Calculated properties

One impact of a neutral 50 eV Ar atom on chlorinated monoclinic HfO2(-111) with 2.3 terminal Cl per nm² and 6.9 bridging Cl per nm² (incidence angle 0° from the normal, aiming point displaced 0.1 Å from the centre of the widest gap between the outermost atoms, closest approach of the incident line 0.14 Å to O 0.6 Å down and 1.89 Å to Hf 0.1 Å down from the top, substrate temperature 0 K, at the moment of largest force on the projectile) was studied in r2SCAN (remark: not checked against measurements; one trajectory, not a mean), where its potential energy (relative to the slab at rest and the projectile far away) equals 20.10 eV.

One impact of a neutral 25 eV Ar atom on H-terminated Si(110) (one H per surface Si atom) (incident along the surface normal, aim point 0.1 Å from the topmost Si, trajectory 0.91 Å from H (1.2 Å above the top) and 0.10 Å from a top Si, T = 0 K, at peak force on the projectile) was studied in PBEsol on r2SCAN geometries (remark: not checked against measurements; one trajectory, not a mean), where its potential energy (relative to the slab at rest and the projectile far away) equals 11.93 eV.